Computed values

nadorite (PbSbO₂Cl)
functional: HSE06+D3
formation enthalpy: -1.35 eV atom⁻¹

NiGaSb (R-3m)
functional: r²SCAN
formation enthalpy: -0.19 eV atom⁻¹

SmSF (Amm2)
functional: r²SCAN
formation enthalpy: -3.36 eV atom⁻¹

Au₄LaCs (P6/mmm)
functional: r²SCAN
formation enthalpy: -0.65 eV atom⁻¹

PtIrCl8 (C2/m)
functional: r2SCAN+rVV10
formation enthalpy: -0.61 eV atom⁻¹

LaPoF (P63/mmc)
functional: r2SCAN+rVV10
formation enthalpy: -2.89 eV atom⁻¹

CuErCa₂H₂ (P4mm)
functional: r²SCAN
formation enthalpy: -0.38 eV atom⁻¹

SrPtP (P21/c)
functional: r²SCAN
formation enthalpy: -1.19 eV atom⁻¹

Be₂SiO₄ (I4̄2d)
functional: GGA-PBEsol
formation enthalpy: -2.77 eV atom⁻¹
lab value: Be2SiO4 (R-3): formation enthalpy -2159 kJ/mol (298 K)

Ni₃La (R3̄m)
functional: r²SCAN
formation enthalpy: -0.26 eV atom⁻¹
lab value: formation enthalpy -84.1 kJ/mol

ZrCuTe₂ (Pm)
functional: r2SCAN+rVV10
formation enthalpy: -0.61 eV atom⁻¹

antiperovskite Pt₃SrP
functional: r²SCAN
formation enthalpy: -0.94 eV atom⁻¹